Computed values

compound & symmetry & case & functional & energy of the highest-frequency phonon mode [meV] \\
\hline
Sc$_2$SiTe & R$\bar{3}$m, no. 166 & - & r2SCAN & 43 \\
SrLaPt$_2$As$_2$ & P$\bar{3}$m1, no. 164 & - & PBEsol with spin–orbit coupling & 29 \\
delta-Ni$_5$Ga$_3$ & - & - & r2SCAN & 37 \\
CaMgAu$_5$ & I$\bar{4}$m2, no. 119 & - & PBEsol with spin–orbit coupling & 38 \\
Sc$_3$Sb$_2$Te & P6$_3$/mmc, no. 194 & - & r2SCAN & 30 \\
h-BN & - & p-type conduction & PBEsol on HSE06 bands & 203 \\
MgPd$_2$ & Pnma, no. 62 & - & r2SCAN & 36 \\
LaNiZnSn$_2$ & P4/nmm, no. 129 & - & PBEsol with spin–orbit coupling & 31 \\
Ga$_8$As$_7$P & F$\bar{4}$3m, no. 216 & electron carriers & PBEsol on HSE06 bands & 42 \\
Th2Pd & I4/mcm & - & r2SCAN & 17 \\
orthorhombic TbNi₄Si & No. 65 & - & r2SCAN & 50 \\
YbPdAl2 & Cmcm & - & PBEsol with spin–orbit coupling & 40 \\
TiGeSi & Cmcm, no. 63 & - & r2SCAN & 47 \\
BaRhCuZn & R3m, no. 160 & - & r2SCAN & 30 \\
hexagonal Mg$_2$Ni & - & - & r2SCAN & 38 \\
Sc$_2$SbSe & Pmmn, no. 59 & - & r2SCAN & 34 \\
Sr$_2$Cu$_3$AlGe$_4$ & P$\bar{4}$m2, no. 115 & - & r2SCAN & 39 \\
FeB-type ThSi & - & - & r2SCAN & 35 \\
wurtzite ZnTe & P63mc & holes & PBEsol on HSE06 bands with spin–orbit coupling & 26 \\
zinc-blende BeSe & - & p-type conduction & PBEsol on HSE06 bands with spin–orbit coupling & 74 \\
TiTaC2 & P4/mmm & - & r2SCAN & 98 \\
W$_3$Mo & P4/mmm, no. 123 & - & r2SCAN & 34 \\
Nb$_3$Te$_4$ & P6$_3$/m, no. 176 & - & r2SCAN & 31 \\
CsCl-type ZrOs & - & - & PBEsol with spin–orbit coupling & 37 \\
W6Ni6C & Fd-3m & - & r2SCAN & 74 \\
Sc$_6$Ru$_5$Si & Cmmm, no. 65 & - & r2SCAN & 43 \\
LaRu$_2$As$_2$ & I4/mmm, no. 139 & - & r2SCAN & 35 \\
CsCl-type LuCd & - & - & r2SCAN & 16 \\
Sc$_3$As$_2$Se & Immm, no. 71 & - & r2SCAN & 33 \\
α-Nb$_2$C & Pnma, no. 62 & - & r2SCAN & 83 \\
SnGe$_3$O$_8$ & Immm, no. 71 & p-type conduction & PBEsol on HSE06 bands & 103 \\
ScZn$_{12}$ & I4/mmm, no. 139 & - & r2SCAN & 37 \\